formula, symmetry, case, theory, "d_min(H–S), q = +1 [Å]", "d_min(H–Sb), q = -1 [Å]"
stibnite Sb₂S₃, Pnma, Hᵢ defect, r2SCAN+rVV10, 1.36, 1.77